When the reaction Rh(CH2CHCHCH2)(Cp)* → Rh(CH2CHCHCH2)* + (Cp)* on Rh(111) precovered with 5.7 NH per nm² (1.57 nm² of surface per periodic cell) is calculated with r2SCAN+rVV10//rev-vdW-DF2 (remark: the same calculation in rev-vdW-DF2 missed its lab check on clean surfaces' barriers; an adsorbate's ring lies on the surface, and has nearly left its metal; an adsorbed state may be short-lived; the slab's lower magnetic state isn't used), the activation energy from the adsorbed reactant is 0.10 eV.

When PH3(ads) → PH2(ads) + H(ads) on CoSi2(110) with mixed Co/Si termination is calculated with rev-vdW-DF2 (remark: this method missed its lab check), the activation energy from the adsorbed reactant is 0.79 eV and the E_TS relative to the gas-phase reactant is -0.59 eV.

We ran optB88-vdW//rev-vdW-DF2 on the reaction Ru(acac)2(CO)2* → Ru(acac)(CO)2* + acac* on Ru(10-15) precovered with 5.9 NH per nm² (1.69 nm² cell, acac: acetylacetonate) (remark: the same calculation in rev-vdW-DF2 missed its lab check on clean surfaces' barriers; the layer rearranges into a higher form than its reference, and a lower one may exist; the search may have missed a lower arrangement of the layer; DFT didn't follow the whole path) and found that its activation energy from the adsorbed reactant is 1.57 eV and its E_TS relative to the gas-phase reactant is -0.81 eV.

When the step with initial state cyclo[C(O)CCCHCHCH]* and final state CCCHCHCHCO* on Ir (100) is calculated with rev-vdW-DF2 (remark: this method missed its lab check), the activation energy from the adsorbed reactant is 0.74 eV.

We ran RPBE//rev-vdW-DF2 on SiCl4(ads) → SiCl3(ads) + Cl(ads) on C54 TiSi2(111) (Si termination, N(CH3)2 precoverage 3.7 nm⁻²) (1.36 nm² of surface per periodic cell) (remark: the barrier may be too high, as the path starts above the reactants' lowest state; the reactant is unbound in this method, so this means little) and found that its activation energy from the adsorbed reactant is 2.13 eV.

We ran optB88-vdW//rev-vdW-DF2 on the dissociation of adsorbed MoCl4 into adsorbed MoCl3 and Cl on CO-precovered Mo(321) (7.2 CO per nm²) (1.11 nm² of surface per periodic cell) (remark: the same calculation in rev-vdW-DF2 missed its lab check on clean surfaces' barriers; the layer rearranges into a higher form than its reference, and a lower one may exist; only an estimate, as no saddle converged; further bonds break past the saddle) and found that its activation energy from the adsorbed reactant is 0.43 eV, its E_TS relative to the gas-phase reactant is -3.37 eV and its TS energy shift, covered minus clean surface, gas-referenced is 2.45 eV.

We ran rev-vdW-DF2 on the reaction PtO(Cp)* → Pt(Cp)* + O* on Pt(111) (remark: this method missed its lab check; an adsorbate's ring lies on the surface, and has nearly left its metal) and found that its activation energy from the adsorbed reactant is 0.38 eV.

We ran optB88-vdW//rev-vdW-DF2 on the reaction AlH2(dmap)* → AlH2* + dmap* on Ni(111) (dmap: 1-dimethylamino-2-propoxide) (remark: the same calculation in rev-vdW-DF2 missed its lab check; only an estimate, as no saddle converged; a reactant or product has no intact minimum; further bonds break past the saddle) and found that its activation energy from the adsorbed reactant is 1.66 eV and its E_TS relative to the gas-phase reactant is -0.71 eV.

We ran rev-vdW-DF2 on the reaction Ti(CH3)(Cp)* → Ti(CH3)* + (Cp)* on Si/Ti-terminated Ti5Si3(0001) (remark: this method missed its lab check; the program warned about an electronic state; the saddle has no imaginary mode on a rigid slab) and found that its activation energy from the adsorbed reactant is 0.69 eV.

When SiH2CH3* → CH3* + SiH2* on the Ni/Si-terminated NiSi(010) surface (b < a < c) is calculated with r2SCAN+rVV10//rev-vdW-DF2 (remark: the same calculation in rev-vdW-DF2 missed its lab check; a bond is so stretched that an adsorbate may be little more than its pieces), the activation energy from the adsorbed reactant is 0.84 eV.

We ran r2SCAN+rVV10//rev-vdW-DF2 on the reaction RhCl3* → RhCl2* + Cl* on Si-terminated MnP-type RhSi(011) (axes b < a < c) precovered with 7.6 CH3 per nm² (1.58 nm² cell) (remark: the same calculation in rev-vdW-DF2 missed its lab check on clean surfaces' barriers; the layer rearranges into a higher form than its reference, and a lower one may exist; the search may have missed a lower arrangement of the layer) and found that its activation energy from the adsorbed reactant is 0.42 eV, its E_TS relative to the gas-phase reactant is -2.26 eV and its TS energy shift, covered minus clean surface, gas-referenced is 2.25 eV.

We ran rev-vdW-DF2 on the reaction Cu(cyclo[CCHCHCHCH])* → Cu* + cyclo[CCHCHCHCH]* on Al/Cu-terminated θ-CuAl2(101) (remark: this method missed its lab check) and found that its activation energy from the adsorbed reactant is 0.59 eV.

We ran optB88-vdW//rev-vdW-DF2 on the CC(O)CHC(CF2)O* → CC(O)CHC(CF)O* + F* step on the (001) face of Al/Cu-terminated η2-CuAl, indexed with b < c < a (remark: the same calculation in rev-vdW-DF2 missed its lab check; the surface itself rearranges) and found that its activation energy from the adsorbed reactant is 0.12 eV.

When the decomposition of adsorbed SiCl4 to adsorbed SiCl3 and adsorbed Cl on silicon-terminated tetragonal MoSi2(112) with 16.9 extra silicon atoms preadsorbed per square nanometer (1.24 nm² of surface per periodic cell) is calculated with rev-vdW-DF2 (remark: this method missed its lab check on clean surfaces' barriers; the surface itself rearranges; the layer rearranges into a lower form than its reference; the layer has a lower arrangement that the search missed; counts from the reactant's rearranged layer; DFT didn't follow the whole path), the activation energy from the adsorbed reactant is 0.39 eV.

When the reaction AlH2(N(CH3)2)* → AlH(N(CH3)2)* + H* on Al/Ru-terminated RuAl(110) is calculated with rev-vdW-DF2 (remark: this method missed its lab check; the top lies below the separated reactants or products), the activation energy from the adsorbed reactant is 0.04 eV and the E_TS relative to the gas-phase reactant is -3.78 eV.

We ran optB88-vdW//rev-vdW-DF2 on WBr* → W* + Br* on Si-terminated tetragonal WSi2(112) with 14.5 Si/nm² precoverage (1.24 nm² of surface per periodic cell) (remark: the same calculation in rev-vdW-DF2 missed its lab check on clean surfaces' barriers; the surface itself rearranges; the layer rearranges into a lower form than its reference; the barrier may be too high, as the path starts above the reactants' lowest state; the search may have missed a lower arrangement of the layer) and found that its activation energy from the adsorbed reactant is 0.93 eV.